According to DFT-r2SCAN, trigonal Sc6Ta3C6S2Br (#164) has a shear modulus μ of 118 GPa and a tensile modulus of 286 GPa.
At the r2SCAN+U level, trigonal K2Ni2Ti2O7 (#162) shows a shear modulus μ of 53 GPa and a tensile modulus of 136 GPa.
According to DFT-r2SCAN, NaTi2W4Bi2 (I4/mmm) has a shear modulus μ of 33 GPa and a tensile modulus of 89 GPa.
At the DFT-r2SCAN level, hexagonal Al4SiC4 (#186) shows a shear modulus μ of 136 GPa and a tensile modulus of 325 GPa.
According to DFT-r2SCAN, HfSiPO2N3 (P21/c) has a shear modulus μ of 99 GPa and a tensile modulus of 252 GPa.
According to DFT-r2SCAN, tetragonal Hf2TiGe2 (#127) has a shear modulus μ of 94 GPa and a tensile modulus of 231 GPa.
According to r2SCAN+U, triclinic Bi4W2TeO15 (#1) has a shear modulus μ of 59 GPa and a tensile modulus of 142 GPa.
According to r2SCAN+rVV10, tetragonal LiAlSiTe4 (#82) has a shear modulus μ of 15 GPa and a tensile modulus of 38 GPa.